First-principles data

Re2GaAlGe2 [P4/nmm] by DFT-r2SCAN => shear modulus 156.7 GPa, E 375 GPa